Simulation summary

* interstitial H in amorphous In-Mg oxide (In:Mg = 5:1), mean over sites, Fermi level at the conduction band minimum, against ½H2: r²SCAN (remark: a learned potential made the glass; not checked against measurements) E_f (q = +1) -1.14 eV, formation energy of the defect with charge -1 (non-hydride configurations excluded at charge -1) 1.65 eV
* interstitial H in the SiO2/Si(001) interface region, d = 2.7 Å from interface 1 into the a-SiO2, q = +1: bonded to 1 O, q = -1: bonded to 1 Si, Fermi level at the valence-band maximum of Si, relative to H2 molecules: HISS (remark: one site in one model; not checked against measurements) E_f (q = 0) 2.44 eV, E_f (q = -1) 3.33 eV
* SiH3SiH2SiH2 adsorbed on Co/Si-terminated CoSi(100) precovered with 0.6 iPr-dad per nm², 1.56 nm² cell, iPr-dad: 1,4-diisopropyl-1,4-diazabutadiene: rev-vdW-DF2 (remark: this method missed its lab check on clean surfaces; an adsorbed state may be short-lived) ΔE_form (ref. SiH4(g) and H2(g)) -3.50 eV
* near-interfacial H_i defect in an a-HfO2/a-Al2O3 stack, depth 1.1 Å in a-Al2O3 from interface 1, 1 O bonds at charge +1, 1 Al + 1 Hf bonds at charge -1, Fermi level at the a-HfO2 valence-band maximum, referenced to H2 molecules: r²SCAN (remark: one site in one model; not checked against measurements) E_f (q = 0) 2.21 eV, E_f (q = -1) 3.54 eV
* oxygen adatom on the (111) face of iridium with a pre-existing C5H5 adlayer of 1.9 rings per nm², 1.61 nm² of surface per periodic cell: RPBE//rev-vdW-DF2 (remark: the same calculation in rev-vdW-DF2 missed its lab check on clean surfaces; the layer has a lower arrangement that the search missed) ΔE_form (ref. H2O(g) and H2(g)) 0.93 eV
* Co(CH3C(O)CC(CH3)O) on the Co/Si-terminated CoSi2(110) surface: r2SCAN+rVV10//rev-vdW-DF2 (remark: the same calculation in rev-vdW-DF2 missed its lab check) E_form using solid Co and CH4, H2O and H2 gases as references 3.99 eV
* CCHCHCHCC* on Si-terminated tetragonal WSi2(112) precovered with 14.5 Si*/nm², 1.24 nm² of surface per periodic cell: RPBE//rev-vdW-DF2 (remark: the same calculation in rev-vdW-DF2 missed its lab check on clean surfaces; the surface itself rearranges; the layer rearranges into a higher form than its reference, and a lower one may exist; the search may have missed a lower arrangement of the layer) ΔE_form (ref. CH4(g) and H2(g)) 9.31 eV
* self-trapped holes (a peroxide at charge +2) in amorphous In-Ga oxide (In:Ga = 1:5), on atoms up to a few Å from a valence-band-edge O atom initially bound to Ga at 1.85 and 1.90 Å and to In at 2.23 Å, Fermi energy at the conduction band edge, with respect to the perfect film: r²SCAN (remark: a learned potential made the glass; not checked against measurements, and a related check on crystals missed; one site in one model) E_f (q = +2) 4.01 eV
* interstitial H near the interface of pseudomorphic Si on Si0.75Ge0.25(001), 6.8 Å into the Si from interface 1, bonded to 2 Si at charge +1, bonded to 1 Si at charge -1, Fermi level at the VBM of Si0.75Ge0.25, against H2 molecules: r²SCAN (remark: one site in one model; not checked against measurements) E_f (q = 0) 1.63 eV, E_f (q = -1) 1.96 eV
* near-interfacial O_i defect in the SiO2-on-4H-SiC(11-20) structure, 1.7 Å into the 4H-SiC from interface 2, bonded to 3 Si at charge +2, bonded to 1 C + 1 Si at charge -2, Fermi level at the VBM of 4H-SiC, against O2 molecules: HISS (remark: one site in one model; includes a wider rearrangement of the stack; not checked against measurements) E_f (q = -1) 1.77 eV, E_f (q = -2) 5.28 eV
* SiH2CH3 adsorbate on Si-terminated Mo3Si(110) bearing 5.9 I atoms nm⁻², 1.35 nm² of surface per periodic cell: optB88-vdW//rev-vdW-DF2 (remark: the same calculation in rev-vdW-DF2 missed its lab check on clean surfaces) E_form (ref. CH4(g), SiH4(g), H2(g)) 0.42 eV, change in adsorption energy relative to the clean surface (positive = weaker binding) 1.32 eV
* Rh(CO)2 adsorbed on I-precovered Rh(111) with 2.5 I atoms per nm², 1.57 nm² of surface per periodic cell: r2SCAN+rVV10//rev-vdW-DF2 (remark: the same calculation in rev-vdW-DF2 missed its lab check on clean surfaces; a ligand is bound by another atom than usual; the slab's lower magnetic state isn't used) E_form using solid Rh and CH4, H2O and H2 gases as references 2.74 eV
* CH3CH2CHC on Al/Cu-terminated η2-CuAl(001) (axis setting b < c < a): r2SCAN+rVV10//rev-vdW-DF2 (remark: the same calculation in rev-vdW-DF2 missed its lab check) ΔE_form (ref. CH4(g) and H2(g)) 4.38 eV
* interstitial Si near the interface of SiO2 on Si3N4, 2.4 Å into the amorphous Si3N4 from interface 1, bonded to 2 N + 1 O + 1 Si at charge +2, bonded to 2 N + 1 Si at charge -2, Fermi level at the VBM of amorphous Si3N4, against Si: HSE (remark: one site in one model; not checked against measurements) E_f (q = +2) -0.62 eV
* near-interface oxygen vacancy in the Al2O3/Ga-terminated GaAs(001) stack, 1.3 Å into the amorphous Al2O3 from interface 2, the lower cation-terminated (001) face of GaAs against Al2O3, at a site bonded to 2 Al + 1 Ga, Fermi level at the VBM of GaAs, against O2 molecules: r²SCAN (remark: one site in one model; not converged with the cell's size; a lower structure may be missing; not checked against measurements) E_f (q = +2) 3.70 eV
* interstitial O in amorphous In-Zn-O with an In/Zn atomic ratio of 2/1, site whose relaxed geometry at charge 0 is a peroxide anion, neighbors In at 2.11 and 2.23 Å for one O, Zn at 1.97 Å and In at 2.20 Å for its partner, E_F at the bottom of the conduction band, ½O2 as reference: HSE06 (relaxed in HSE06) (remark: a learned potential made the glass; not checked against measurements, and a related check on crystals missed; one site in one model; includes a lasting rearrangement of the glass) E_f (q = -1) 0.19 eV, E_f (q = -2) -0.85 eV
* oxygen vacancy near the Al2O3/Al0.25Ga0.75N(0001) interface, 0.8 Å into the amorphous Al2O3 from interface 1, the Ga face, (0001), of Al0.25Ga0.75N against Al2O3, at a site bonded to 2 Al + 1 Ga, Fermi level at the VBM of Al0.25Ga0.75N, against O2 molecules: r²SCAN (remark: one site in one model; not checked against measurements) E_f (q = +1) 3.92 eV, E_f (q = 0) 5.44 eV
* Ga on Si's site near the interface of Si3N4 on the polar faces of GaN, 5.6 Å into the amorphous Si3N4 from interface 1, the Ga face, (0001), of GaN against Si3N4, at a site bonded to 4 N, Fermi level at the VBM of GaN, against α-Ga and Si: r²SCAN (remark: one site in one model; includes a wider rearrangement of the stack; its depth differs with its charge; not checked against measurements) E_f (q = +1) 0.97 eV
* interstitial H in the HfO2/Ge(001) interface region, 0.4 Å into the Ge from interface 2, the lower (001) face of Ge against HfO2, bonded to 1 O at charge +1, bonded to 1 O at charge -1, Fermi level at the VBM of Ge, against H2 molecules: HSE (remark: one site in one model; its rebonding leaves an atom further out short of a bond; not checked against measurements) E_f (q = 0) 1.68 eV
* interstitial Cl in amorphous Ga-Zn-O with an Ga/Zn atomic ratio of 2/1, site where the -1 charge state is a chloride anion, Cl coordinated to three Zn atoms at 2.28, 2.71 and 2.82 Å, E_F at the conduction band edge, with respect to 1/2 Cl2: HISS (remark: a learned potential made the glass; not checked against measurements; one site in one model) E_f (q = -1) -1.93 eV
* Cu(dmap) adsorbed on Al/Cu-terminated θ-CuAl2(101), dmap: 1-dimethylamino-2-propoxide: r2SCAN+rVV10//rev-vdW-DF2 (remark: the same calculation in rev-vdW-DF2 missed its lab check) formation energy (reference states: Cu(s), CH4(g), H2O(g), NH3(g), H2(g)) 2.82 eV
* CH3CH2O on Ru(0001) with 2.0 preadsorbed CH2CHCHCH2 per nm², 1.02 nm² of surface per periodic cell: rev-vdW-DF2 (remark: this method missed its lab check on clean surfaces) E_form (ref. CH4(g), H2O(g), H2(g)) 0.88 eV, change in adsorption energy relative to the clean surface (positive = weaker binding) 0.18 eV
* H_i near the SiO2/GaN interface, both polar faces of GaN, 1.8 Å into a-SiO2, interface 1 = Ga-face (0001) GaN in contact with SiO2, 1 O bonding in the +1 charge state, 1 Si bonding in the -1 charge state, Fermi energy at the GaN VBM, H2 molecules as reference: HISS (remark: one site in one model; includes a wider rearrangement of the stack; the H stays a proton, with its electrons on the stack's own atoms; not checked against measurements) E_f (q = 0) 1.58 eV
* interstitial O in the Si4O5N2/Si(001) interface region, d = 0.1 Å from interface 1 into the a-Si4O5N2, q = 0: bonded to 2 Si, q = -2: bonded to 2 Si, Fermi level at the valence-band maximum of Si, relative to O2 molecules: HSE (remark: one site in one model; not checked against measurements) E_f (q = 0) -3.87 eV
* an O vacancy near the interface of SiO2 on relaxed Si0.25Ge0.75(001), 3.1 Å into the amorphous SiO2 from interface 1, at a site bonded to 2 Si, Fermi level at the VBM of Si0.25Ge0.75, against O2 molecules: r²SCAN (remark: one site in one model; not checked against measurements) E_f (q = 0) 5.77 eV
* SiBrN(CH3)2/C54-TiSi2(131) (Si/Ti-terminated, axis convention a < b < c): RPBE//rev-vdW-DF2 (remark: the same calculation in rev-vdW-DF2 missed its lab check; a pose with a barely broken bond is lower; some starts fell apart, so it may be short-lived) formation energy with respect to gaseous CH4, NH3, SiH4, HBr and H2 0.76 eV
* Ru(chd)(CO)2 adsorbed on Al/Ru-terminated RuAl(110), chd: 1,3-cyclohexadiene: RPBE//rev-vdW-DF2 (remark: the same calculation in rev-vdW-DF2 missed its lab check) E_form using solid Ru and CH4, H2O and H2 gases as references 9.79 eV
* H interstitial near the a-SiO2/β-Ga2O3(-201) interface, 5.2 Å into the β-Ga2O3 from interface 2, bonded to 1 O at charge +1, bonded to 2 Ga at charge -1, Fermi level at the VBM of β-Ga2O3, against H2 molecules: HSE (remark: one site in one model; not checked against measurements) E_f (q = -1) 5.08 eV
* atomic H adsorbed on Al/Ni-terminated NiAl(110) precovered with 1.2 iPr-dad per nm², 1.64 nm² cell, iPr-dad: 1,4-diisopropyl-1,4-diazabutadiene: rev-vdW-DF2 (remark: this method missed its lab check on clean surfaces) formation energy relative to H2(g) -0.30 eV
* O vacancy near the interface of SiO2 on the polar faces of Al0.25Ga0.75N, interface 2, Al0.25Ga0.75N (000-1) (N face)/amorphous SiO2, d = 4.7 Å into the SiO2, site bonded to 2 Si atoms, Fermi level at the VBM of Al0.25Ga0.75N, against O2 molecules: r²SCAN (remark: one site in one model; its rebonding leaves an atom further out short of a bond; not checked against measurements) E_f (q = +2) 3.62 eV, E_f (q = +1) 5.24 eV
* Al on Hf's site near the interface of monoclinic HfO2(001) on amorphous SiO2, 0.6 Å into the monoclinic HfO2 from interface 2, at a site bonded to 7 O, Fermi level at the VBM of monoclinic HfO2, against fcc Al and hcp Hf: HISS (remark: one site in one model; a hybrid's energy for a metal is a doubtful reference; not checked against measurements) E_f (q = +1) 3.45 eV, E_f (q = 0) 5.05 eV, E_f (q = -1) 6.52 eV
* indium on the phosphorus site near the Al2O3/indium-terminated InP(001) interface, 7.8 Å into the InP from interface 2, the lower cation-terminated (001) face of InP against Al2O3, at a site bonded to 4 In, Fermi level at the VBM of InP, against tetragonal In and black P: HSE (remark: one site in one model; includes a wider rearrangement of the stack; a hybrid's energy for a metal is a doubtful reference; not checked against measurements) E_f (q = +3) 1.94 eV